At the r2SCAN meta-GGA level, CaPd₄Ga₆ in No. 187 shows a modulus of rigidity (G) of 27.5 GPa, an elastic modulus of 76.1 GPa, a ν of 0.39, a density of 7.86 g/cm^3, a bulk modulus under hydrostatic loading of 111 GPa and a universal elastic anisotropy (A_U) of 0.08.
At the r²SCAN+rVV10 level, Ba4As2P in I-42d shows a density of states at the Fermi energy of 1.06 per eV per atom.
At the r²SCAN+rVV10 level, Nb2WTe4Se2 in R3m shows a μ_0M_s of 0.00 T and a spin polarization ratio at the Fermi level of 1 %.
At the r²SCAN+rVV10 level, C₁₇H₁₄N₄OS in No. 2 shows an electron occupation of the 2p subshell per carbon atom of 2.7, a mean energy of the filled carbon 2p states measured from the valence band edge of -5.21 eV, an electron occupation of the 1s subshell per hydrogen atom of 0.7, a mean energy of the filled hydrogen 1s states measured from the valence band edge of -5.92 eV, an electron occupation of the 2p subshell per oxygen atom of 4.6 and a mean energy of the filled oxygen 2p states measured from the valence band edge of -3.21 eV.
According to r2SCAN meta-GGA, Ce₂TiWN₆ in No. 14 has a volume of 12.0 A^3/atom.
According to r2SCAN meta-GGA, YbGa₄ in No. 139 has an ω_p of 4.32 eV, a root mean square (RMS) electron velocity on the Fermi surface of 7.49 ×10⁵ m/s, a product of electrical resistivity ρ and carrier mean free path λ of 21.0 ×10⁻¹⁶ Ω m², a ħω_p,min of 2.59 eV, a maximum plasma energy ħω_p of 4.97 eV and an electrical resistivity times electron mean free path (ρ·λ) for transport along the best axis of 16.4 ×10⁻¹⁶ Ω m².
According to r²SCAN+U, ZnFe2O4 in P3m1 has an electron occupation of the 3d subshell per zinc atom of 9.9, a mean energy of the filled zinc 3d states measured from the valence band edge of -4.74 eV, an electron occupation of the 3d subshell per iron atom of 5.6, a mean energy of the filled iron 3d states measured from the valence band edge of -5.97 eV, an electron occupation of the 2p subshell per oxygen atom of 5.2 and a mean energy of the filled oxygen 2p states measured from the valence band edge of -3.21 eV.
According to r2SCAN meta-GGA, Hf₂Nb₂Al₃ in No. 191 has an E_f of -0.46 eV atom⁻¹.